Calculated properties

CsRbOsO2F4 (Cm, no. 8) / LDA / mixing enthalpy with respect to C2/m Rb2OsO2F4 and C2/m Cs2OsO2F4 7.332 meV per atom
NbMnRu2 (P4/mmm, no. 123) / MACE-MPA-0 (machine-learned potential) (remark: without LO-TO splitting) / highest-frequency Γ mode without LO–TO splitting 236 cm⁻¹